Computed values

## ZnHfO<sub>3</sub> (zinc hafnium oxide) (#161), +1.5% axial strain along [1-100] at fixed cross-section
r2SCAN meta-GGA results
remark: without LO-TO splitting
highest phonon wavenumber at q = 0 (without LO–TO splitting): 746 cm⁻¹

## YSc<sub>3</sub>Ga<sub>2</sub>N<sub>6</sub> (yttrium scandium gallium nitride) (#10)
DFT (PBEsol) results
remark: without LO-TO splitting
highest phonon wavenumber at q = 0 (without LO–TO splitting): 667 cm⁻¹

## rhombohedral CsIrS2 (cesium iridium sulfide) (R3m)
DFT (PBEsol) results
remark: without LO-TO splitting
highest phonon wavenumber at q = 0 (without LO–TO splitting): 340 cm⁻¹

## InAgSSe (#166), at the lattice parameters of YAgSSe
DFT (PBEsol) results
remark: without LO-TO splitting
highest phonon wavenumber at q = 0 (without LO–TO splitting): 230 cm⁻¹

## ordered Sn<sub>0.5</sub>Ge<sub>3.5</sub>C (#119)
DFT-LDA results
remark: without LO-TO splitting
highest phonon wavenumber at q = 0 (without LO–TO splitting): 529 cm⁻¹

## V<sub>8</sub>Rh intermetallic (#139), uniaxial strain ε = +1.2% along [001]
PET-OMat-S (machine-learned potential) results
remark: without LO-TO splitting
highest phonon wavenumber at q = 0 (without LO–TO splitting): 312 cm⁻¹

## ordered Mg<sub>0.25</sub>Cd<sub>0.5</sub>Hg<sub>0.25</sub>Te (#6), at p = 6 GPa
r2SCAN meta-GGA results
remark: without LO-TO splitting
highest phonon wavenumber at q = 0 (without LO–TO splitting): 304 cm⁻¹

## In<sub>4</sub>Ga<sub>2</sub>P<sub>3</sub>As<sub>3</sub> (#156)
DFT (PBEsol) results
remark: doubtful: differences from other cells or methods may come from unequal k-meshes, smearings or other settings; without LO-TO splitting
highest phonon wavenumber at q = 0 (without LO–TO splitting): 351 cm⁻¹

## LiNiBr4 (I-4)
HSE06 hybrid DFT results
remark: not the ground state; without LO-TO splitting
highest phonon wavenumber at q = 0 (without LO–TO splitting): 294 cm⁻¹

## MnCu<sub>2</sub>Ga intermetallic (#123)
SevenNet-0 (machine-learned potential) results
remark: not the ground state; without LO-TO splitting
highest phonon wavenumber at q = 0 (without LO–TO splitting): 217 cm⁻¹

## AgLi<sub>2</sub>PS<sub>4</sub> (#121)
DFT (PBEsol) results
remark: without LO-TO splitting
highest phonon wavenumber at q = 0 (without LO–TO splitting): 523 cm⁻¹

## Sr<sub>3</sub>Zn<sub>4</sub> intermetallic (#71)
DFT (PBEsol) results
remark: without LO-TO splitting
highest phonon wavenumber at q = 0 (without LO–TO splitting): 163 cm⁻¹

## AgSi (silver silicide) (#71)
HSE06 hybrid DFT results
remark: without LO-TO splitting
highest phonon wavenumber at q = 0 (without LO–TO splitting): 403 cm⁻¹

## CuGa2AsSe2 (I-4m2)
DFT (PBEsol) results
remark: without LO-TO splitting
highest phonon wavenumber at q = 0 (without LO–TO splitting): 264 cm⁻¹

## MnLi5 (Cmmm), on the lattice of MnPt5
MACE-MPA-0 (machine-learned potential) results
remark: without LO-TO splitting
highest phonon wavenumber at q = 0 (without LO–TO splitting): 412 cm⁻¹

## HfRuIrTl intermetallic (#216)
PET-OMAD-S (machine-learned potential) results
remark: without LO-TO splitting
highest phonon wavenumber at q = 0 (without LO–TO splitting): 178 cm⁻¹